a-InGaZnO₄ model prepared by cooling at 3 K/ps, O atom (bonded to 1 In and 2 Ga at 1.86 to 2.20 Å), undefected host, quenched structure no. 7
functional: r²SCAN with semicore states
remark: such values missed their lab check; a learned potential made the glass
quadrupole coupling C_Q of ¹⁷O: 5.75 MHz